First-principles data

Task: estimate the r2SCAN result for a (1 1 0)-oriented Sc3Bi2Te surface in I4/mmm, tetragonal.
Answer: surface energy σ 0.46 J/m^2

Q: What does r2SCAN give for a (10-11)-oriented Chevrel-phase YMo6S8 surface in R-3, rhombohedral?
A: The surface energy σ is 0.63 J/m^2.

Q: What does r2SCAN give for the (111) surface of PtPb2 in Fm-3m?
A: The surface energy σ is 0.44 J/m^2.

Task: estimate the r2SCAN result for the (21-30) surface of ScHf3Zr2 in P-62m.
Answer: surface energy σ 1.88 J/m^2

Q: What does r2SCAN give for a (1 0 1)-oriented BaTb2Te4 surface in Pnma, orthorhombic?
A: The surface energy σ is 0.57 J/m^2.

Task: estimate the r2SCAN+rVV10 result for a (1 1 0)-oriented Cu2In2Te3S surface in C2, monoclinic (remark: may be polar).
Answer: surface energy σ 0.62 J/m^2

In the lab, Mg (P63/mmc) shows a mean surface energy of 0.79 J/m².
Q: What does r2SCAN give for the (20-21) surface of hcp Mg in P63/mmc?
A: The surface energy σ is 0.72 J/m^2.

Q: What does r2SCAN give for the (210) surface of Cd4MnTe5 in I-4?
A: The surface energy σ is 0.29 J/m^2.

Q: What does r2SCAN give for a (0 0 1)-oriented barium digermanate surface in Cmce, orthorhombic?
A: The surface energy σ is 0.36 J/m^2.

Task: estimate the r2SCAN result for a (0 0 1)-oriented tetrasulphur dinitride surface in P42nm, tetragonal.
Answer: surface energy σ 0.07 J/m^2

Q: What does r2SCAN+rVV10 give for a (2 2 -3)-oriented AgGaTeSe surface in Cc, monoclinic?
A: The surface energy σ is 0.47 J/m^2.

Task: estimate the r2SCAN result for the (20-21) surface of Fe2P-type Pt2Ge in P-62m.
Answer: surface energy σ 1.24 J/m^2

Task: estimate the r2SCAN result for the (311) surface of Cu2HfGa in Fm-3m.
Answer: surface energy σ 1.70 J/m^2

Task: estimate the r2SCAN result for a (1 1 3)-oriented Fe5Pd7 surface in P4/mmm, tetragonal.
Answer: surface energy σ 1.69 J/m^2

Task: estimate the r2SCAN result for a (0 1 1)-oriented Y3Ni6Zn5 surface in Immm, orthorhombic (without spin polarization).
Answer: surface energy σ 1.47 J/m^2

Task: estimate the r2SCAN result for a (2 1 3)-oriented Tl2SeBr2Cl4 surface in I4/m, tetragonal.
Answer: surface energy σ 0.10 J/m^2